Computed values

Ta2V2CN3 (P3m1), neutral H interstitial, 32-atom cell, from the pure elements; r2SCAN+D3(BJ); E_form -0.4 eV
Al1 Sn2 Zr5 (C2/c), V(Al) (q = 0) center, relative to the pure elements, supercell of 32 atoms; PET-OMAD-S (machine-learned potential); E_form 3.0 eV
Be5 S8 Te2 Zn5 (Cm), Zn(Be) (q = 0) center (site 3 of 5), relative to the pure elements, supercell of 40 atoms; r2SCAN+SOC (remark: doubtful: it includes the strain energy of another functional's geometry); E_form 0.3 eV
Ba1 Mg4 Sr5 (P4/mmm), Srᵢ (q = 0) center, relative to the pure elements, supercell of 40 atoms; r2SCAN+SOC (remark: doubtful: it includes the strain energy of another functional's geometry); E_form 1.6 eV
C2 Sb1 Sc3 (P6₃/mmc), Sc(Sb) (q = 0) center, relative to the pure elements, supercell of 36 atoms; r2SCAN+SOC (remark: doubtful: it includes the strain energy of another functional's geometry); E_form 1.0 eV
Cd2 Pb4 Se3 Te3 (Cm), V(Te) (q = 0) center (site 3 of 3), relative to the pure elements, supercell of 36 atoms; PET-OMat-S (machine-learned potential); E_form 1.4 eV
B2 Mg2 Rh5 V1 (P4/mbm), Vac(Rh) (q = 0) center (14-fold site), relative to the pure elements, supercell of 40 atoms; HSE06 (remark: doubtful: it includes the strain energy of another functional's geometry); E_form 2.8 eV
Au3 Rh2 Zn4 (P3̄m1), Rh(Au) (q = 0) center (next to 6 Rh and 8 Zn), relative to the pure elements, supercell of 36 atoms; HSE06 (remark: doubtful: it includes the strain energy of another functional's geometry); E_form -0.7 eV